First-principles data

formula	symmetry	case	method	remark	highest phonon wavenumber at q = 0 (without LO–TO splitting) [1/cm]
ZnHgSe$_{2}$	P3m1	-	SOGGA11	without LO-TO splitting	223
Al2Tl2SSe3	P3m1	-	MACE-MPA-0 (machine-learned potential)	without LO-TO splitting	334
Ga4Al4TeSe7	P3m1	-2% uniaxial strain along [11-20]	rVV10	without LO-TO splitting	437
Ca3Sb2S4Te2	R-3m	-	r²SCAN+D3(BJ)	without LO-TO splitting	319
zinc-blende BeS	F-43m	-2% uniaxial strain along [001]	r²SCAN	without LO-TO splitting	564
BaAuZnIn	R3m	-	GGA-PBEsol	without LO-TO splitting	166
Al$_{3}$NPAs	P3m1	biaxial ε$_{∥}$ = +1%, (11$\bar{2}$0) plane	r²SCAN	without LO-TO splitting	682
WFeIrRh	I$\bar{4}$m2	-	GGA-PBEsol	without LO-TO splitting	236
Al$_{4}$N$_{3}$P	Pm	biaxial ε$_{∥}$ = +1.5%, (001) plane	HISS	without LO-TO splitting	740
CdZnS$_{2}$	R3m	sheared by +3% between the [0001] and [11$\bar{2}$0] axes	GGA-PBEsol	without LO-TO splitting	334
K$_{2}$CdSnS$_{4}$	I$\bar{4}$	under 1 GPa pressure	GGA-PBEsol	without LO-TO splitting	355
HfZr$_{2}$Ru$_{3}$	P4/mmm	-1.5% strain applied along the [001] axis	HSE	without LO-TO splitting	290
KScIn$_{2}$I$_{5}$Cl	P1	-	GGA-PBEsol	without LO-TO splitting	277
Be$_{2}$SSe	I$\bar{4}$2d	+1.6% strain applied along the [100] axis	GGA-PBEsol	without LO-TO splitting	630
In$_{6}$As$_{5}$N	P31m	biaxial ε$_{∥}$ = +1%, (10$\bar{1}$0) plane	GGA-PBEsol	without LO-TO splitting	469
Ga$_{4}$Al$_{2}$As$_{5}$Sb	P3m1	-	GFN1-xTB (tight binding)	without LO-TO splitting	377